formula; space group; system; method; result
D024 ZrPt3(0001) slab; -; 16.2 Å thick film; PET-OMAD-S (machine-learned potential); surface energy σ 1.85 J m-2
Mg3RhCu2In3; -; (10-10) film, about 13 Å thick (on the ordered crystal's own axes); DFT-PBEsol; density of electronic states g(E) within roughly 0.2 eV on either side of the Fermi level 0.384 states/eV per atom
perovskite LuGaO3(100) slab; -; 8.3 Å thick film; r²SCAN+D4; calculated minimum vertical band gap 3.014 eV
Rb6TeSF2; Fm-3m, no. 225; -; mBJ; electron effective mass 0.38 m_e